EuIr3P [#107] / r²SCAN / modulus of rigidity: 78 GPa / elastic modulus (E): 208 GPa
AlBeMnO4 [#14] / r2SCAN+U / magnetic moment: 0.00 Bohr magnetons per atom
Co8Ni3Cu3 [P4/mmm] / r²SCAN / average volume per atom: 10.9 Å³/atom
MgAl2S4 (magnesium thioaluminate) [#121] / GGA-PBE / magnetic moment: 0.00 Bohr magnetons per atom